Computed values

Within PBE+U, potassium manganese tin oxide (K$_2$Mn$_2$Sn$_2$O$_7$) [P$\bar{3}$1m] is found to have a formation energy of -1.94 eV per atom.